Q: What does r²SCAN give for polar orthorhombic (Pca2_1) HfO2, Sn on 3.12% of cation sites, uncompensated O vacancies on 3.12% of O sites (0 GPa, Hf31SnO62 quasirandom supercell, single configuration, single domain, 1-axis on the long axis, 3-axis on the polarization vector as defined from cubic fluorite) (remark: not checked against measurements)?
A: The piezoelectric constant e33 is -1.19 C/m², the piezoelectric constant e31 is -1.91 C/m², the piezoelectric constant e32 is -1.60 C/m², the piezoelectric constant e15 is -0.32 C/m² and the piezoelectric constant e24 is 0.56 C/m².

Q: What does LDA give for wurtzite Al0.75Sc0.25N with Mg on 8.33% of the cation sites and Hf on 8.33% of the cation sites (stress-free, one quasi-random Al28Sc12Hf4Mg4N48 cell, single domain) (remark: not checked against measurements)?
A: The piezoelectric constant e33 is 3.16 C/m², the piezoelectric constant e31 is -0.84 C/m², the piezoelectric constant e15 is -0.25 C/m² and the piezoelectric constant e31,f of a clamped film is -3.58 C/m².